Relaxed structures from a DFT study of these cases:
- solid Al2(tBu)4(C2H5N2)(NH2) (C2H5N2 has SMILES C=N[N-]C); molecular crystal
- gaseous Al2(tBu)4(C2H5N2)(NH2) (C2H5N2 has SMILES C=N[N-]C)

They can include metastable forms, forms that only their symmetry keeps from distorting, and reference structures, such as a clean host or a free molecule. Many lattices were held, and may come from another functional.

The crystal (Al2C18H43N3), relaxed in rev-vdW-DF2 with the lattice free:
{"group": "P2_1/c", "cell": {"a": 11.939, "b": 13.62, "c": 14.052, "beta": 101.47}, "sites": [["Al", "4e", 0.1507, 0.0063, 0.2722], ["Al", "4e", 0.3425, 0.6044, 0.6755], ["C", "4e", 0.0183, 0.0226, 0.7564], ["C", "4e", 0.0386, 0.1112, 0.6939], ["C", "4e", 0.0635, 0.0489, 0.8633], ["C", "4e", 0.0893, 0.5645, 0.2308], ["C", "4e", 0.1491, 0.1533, 0.1167], ["C", "4e", 0.1525, 0.699, 0.5408], ["C", "4e", 0.1639, 0.0515, 0.4809], ["C", "4e", 0.1768, 0.1938, 0.3727], ["C", "4e", 0.2111, 0.0859, 0.3926], ["C", "4e", 0.2833, 0.6924, 0.5606], ["C", "4e", 0.3186, 0.6543, 0.4679], ["C", "4e", 0.3317, 0.7035, 0.0815], ["C", "4e", 0.342, 0.082, 0.4183], ["C", "4e", 0.347, 0.0793, 0.076], ["C", "4e", 0.4184, 0.1209, 0.8452], ["C", "4e", 0.4443, 0.0186, 0.7058], ["C", "4e", 0.4669, 0.2001, 0.6988], ["C", "4e", 0.4895, 0.1097, 0.7657], ["H", "4e", 0.003, 0.6785, 0.7857], ["H", "4e", 0.0071, 0.0987, 0.6156], ["H", "4e", 0.0229, 0.1159, 0.8845], ["H", "4e", 0.0491, 0.5103, 0.4133], ["H", "4e", 0.0658, 0.5856, 0.1536], ["H", "4e", 0.0697, 0.1687, 0.1422], ["H", "4e", 0.07, 0.0584, 0.469], ["H", "4e", 0.0804, 0.6303, 0.2749], ["H", "4e", 0.0833, 0.2044, 0.3562], ["H", "4e", 0.1117, 0.6265, 0.525], ["H", "4e", 0.1201, 0.7315, 0.6023], ["H", "4e", 0.1207, 0.7469, 0.477], ["H", "4e", 0.1288, 0.1467, 0.0366], ["H", "4e", 0.1313, 0.1281, 0.704], ["H", "4e", 0.157, 0.0632, 0.8768], ["H", "4e", 0.1816, 0.5454, 0.2456], ["H", "4e", 0.1857, 0.5255, 0.0009], ["H", "4e", 0.193, 0.6743, 0.7585], ["H", "4e", 0.1996, 0.0968, 0.5456], ["H", "4e", 0.207, 0.2171, 0.1353], ["H", "4e", 0.2108, 0.2394, 0.4377], ["H", "4e", 0.2115, 0.2251, 0.3123], ["H", "4e", 0.284, 0.5806, 0.4467], ["H", "4e", 0.2851, 0.7039, 0.4057], ["H", "4e", 0.2929, 0.6251, 0.8403], ["H", "4e", 0.2986, 0.6542, 0.0191], ["H", "4e", 0.3063, 0.6699, 0.1457], ["H", "4e", 0.318, 0.1496, 0.043], ["H", "4e", 0.3264, 0.1284, 0.8116], ["H", "4e", 0.3506, 0.0247, 0.6793], ["H", "4e", 0.3743, 0.2052, 0.6663], ["H", "4e", 0.3748, 0.0076, 0.4399], ["H", "4e", 0.3754, 0.1309, 0.4809], ["H", "4e", 0.3811, 0.1065, 0.3573], ["H", "4e", 0.4123, 0.6515, 0.4745], ["H", "4e", 0.4241, 0.0456, 0.0603], ["H", "4e", 0.4253, 0.0556, 0.8927], ["H", "4e", 0.4257, 0.701, 0.0931], ["H", "4e", 0.442, 0.186, 0.8916], ["H", "4e", 0.4598, 0.5497, 0.2487], ["H", "4e", 0.4826, 0.0097, 0.6412], ["H", "4e", 0.4878, 0.6963, 0.8626], ["H", "4e", 0.4913, 0.2302, 0.2375], ["N", "4e", 0.1979, 0.0632, 0.1617], ["N", "4e", 0.2448, 0.6135, 0.7719], ["N", "4e", 0.2947, 0.0319, 0.1352]]}

A free molecule (2 Al, 18 C, 43 H and 3 N atoms), relaxed in rev-vdW-DF2:
66
pbc="F F F"
H -3.609 0.409 -0.418
H -3.21 2.204 -0.018
H -1.438 3.465 -0.378
H -0.065 3.564 0.767
H -1.693 3.111 1.359
H -3.483 -3.105 2.436
H -3.107 -3.492 0.741
H -3.957 -1.98 1.144
H -2.284 -1.365 3.695
H -2.757 -0.151 2.483
H -1.048 -0.333 2.94
H 0.201 -2.529 2.365
H -0.595 -3.781 1.373
H -1.124 -3.486 3.046
H -1.403 -3.935 -2.79
H -1.652 -4.027 -1.031
H -0.09 -3.475 -1.684
H 0.042 -1.209 -2.971
H -1.426 -0.214 -3.141
H -1.294 -1.771 -3.992
H -3.444 -2.548 -3.055
H -3.652 -1.001 -2.214
H -3.779 -2.532 -1.308
H 3.149 2.793 3.081
H 1.55 3.22 2.442
H 2.986 3.323 1.391
H 1.492 -0.541 2.782
H 0.667 0.974 3.223
H 2.287 0.614 3.867
H 4.231 1.124 0.714
H 3.606 -0.449 1.264
H 4.308 0.686 2.437
H 3.644 0.321 -1.695
H 3.264 1.061 -3.268
H 2.221 -0.218 -2.626
H 3.718 2.771 -0.798
H 2.288 3.817 -0.959
H 3.224 3.362 -2.401
H 1.234 2.483 -3.582
H 0.221 2.983 -2.208
H 0.131 1.316 -2.818
H 1.175 -1.395 0.67
H 1.164 -1.237 -0.953
C -2.881 1.177 -0.163
N -1.636 0.798 -0.036
N -0.621 1.62 0.298
C -0.977 3.004 0.52
C -3.157 -2.667 1.47
C -1.977 -0.888 2.742
C -0.774 -2.987 2.12
C -1.185 -3.425 -1.828
C -1.06 -1.25 -3.041
C -3.227 -2.013 -2.107
C 2.503 2.727 2.181
C 1.646 0.538 2.964
C 3.678 0.623 1.526
C 2.813 0.668 -2.333
C 2.841 2.985 -1.43
C 0.821 2.148 -2.607
C -1.807 -1.949 1.643
C -1.711 -1.976 -1.855
C 2.297 1.258 1.775
C 1.955 1.747 -1.649
N 0.743 -0.862 -0.095
Al -1.189 -1.147 -0.1
Al 1.207 1.042 0.094

A free molecule (2 Al, 18 C, 43 H and 3 N atoms), relaxed in rev-vdW-DF2:
66
pbc="F F F"
H -3.202 2.146 0.523
H -3.568 0.311 0.722
H -1.795 3.229 -0.842
H -0.127 3.626 -0.323
H -1.41 3.375 0.901
H -3.692 -2.715 1.172
H -3.493 -1.341 2.291
H -3.244 -2.999 2.869
H -1.028 -2.37 3.769
H -1.206 -0.702 3.178
H 0.241 -1.653 2.76
H 0.005 -3.699 1.156
H -1.601 -4.149 0.532
H -1.236 -4.323 2.264
H -1.314 -3.027 -3.433
H -0.695 -3.562 -1.853
H 0.057 -2.181 -2.697
H -2.49 -0.835 -3.7
H -1.201 0.076 -2.879
H -2.879 0.194 -2.301
H -4.017 -1.807 -1.168
H -3.161 -3.363 -1.038
H -3.633 -2.735 -2.634
H 3.301 3.066 2.661
H 2.278 3.686 1.345
H 3.72 2.714 0.968
H 0.284 0.89 2.951
H 0.301 2.627 2.574
H 1.401 1.974 3.81
H 3.749 0.165 1.518
H 2.391 -0.541 2.434
H 3.438 0.666 3.197
H 1.378 -0.167 -2.905
H 2.106 1.133 -3.866
H 0.511 1.375 -3.114
H 3.56 -0.221 -1.479
H 4.185 1.285 -0.766
H 4.186 1.067 -2.532
H 2.969 3.214 -2.845
H 2.869 3.523 -1.097
H 1.391 3.521 -2.094
H 1.225 -1.345 0.707
H 1.138 -1.279 -0.921
C -2.861 1.113 0.514
N -1.628 0.766 0.252
N -0.642 1.634 -0.051
C -1.017 3.031 -0.077
C -3.084 -2.324 2.002
C -0.854 -1.708 2.896
C -1.077 -3.674 1.379
C -0.907 -2.668 -2.465
C -2.124 -0.5 -2.707
C -3.245 -2.441 -1.637
C 2.874 2.814 1.667
C 0.942 1.764 2.821
C 2.946 0.394 2.239
C 1.507 0.93 -2.954
C 3.601 0.877 -1.607
C 2.363 3.021 -1.936
C -1.587 -2.246 1.659
C -1.901 -1.708 -1.785
C 2.029 1.533 1.759
C 2.2 1.508 -1.712
N 0.752 -0.861 -0.066
Al -1.176 -1.163 0.015
Al 1.197 1.057 -0.023
